* Rb2KAsF6 (space group Fm-3m), +1.5% shear strain between [001] and [110]: r²SCAN calculated lowest direct bandgap 4.980 eV
* MgGaScO4 (space group R3m, #160): PBEsol average volume per atom 11.2 A^3/atom
* NbVO4 (space group Cmmm, #65): rSCAN total magnetic moment per atom 0.32 μ_B/atom
* LiAgClBr (space group P3m1, #156), (10-10) biaxial strain, ε = +1%: PBE strain energy per atom 0.344 meV atom⁻¹, mean in-plane stress σ∥ (positive = tensile) 0.281 GPa
* BAs, sheet: PBEsol EA 4.22 eV
* TiSi3Ge4 (space group P-43m): PBE (remark: without LO-TO splitting) highest Γ-point phonon frequency 357 cm⁻¹
* Ga2Mn3Lu3Si (space group P-6, #174), spin polarisation off: PBEsol density of states within about 0.4 eV of the Fermi energy 1.198 states/eV per atom, ΔE vs. FM start 292.0 meV per Mn atom
* In3SrNaP4 (space group P-43m, #215), (001) biaxial strain, ε = +3%: HSE06 calculated bandgap 0.71 eV